First-principles data

bare a-HfO2 surface, surface O atom (bonded to 3 Hf, and to Hf of the adsorbate; 1.2 Å below the adsorbate-free surface's top heavy atom) beside reacted HfCl4 (split into Cl3Hf (on Hf and O) and Cl (on Hf)), adsorption density 0.84 nm⁻² by r²SCAN ΔSCF on r²SCAN+rVV10 geometries (remark: its lab check passed, but had no case like this; one small patch, and a learned potential made the glass; other products may be lower) -> O 1s binding energy (referenced to the vacuum level of the adsorbate-free surface, calibrated to one measured line) 536.00 eV, O 1s core-level shift with respect to the substrate line 0.40 eV, O 1s BE shift from the substrate line (initial-state part only) 0.48 eV, final-state relaxation term in BE(O 1s) − BE(substrate O 1s) -0.08 eV
α-cristobalite SiO2(101) with 4.9 single silanols per nm², O atom (in C4H10InO3; bonded to O and In; accepting an H bond from O) of the adsorbed product of the step O-InEt2* + O3 → O-InEt(OOOEt)* (earlier: InEt3 binds at O-H and loses Et as C2H6), coverage 0.61 per nm² by HSE06 ΔSCF on r²SCAN+rVV10 geometries (remark: its lab check passed, but had no case like this; the product may have lower forms) -> O 1s binding energy (referenced to the vacuum level of the adsorbate-free surface, calibrated to one measured line) 537.87 eV, O 1s core-level shift with respect to the substrate line -0.09 eV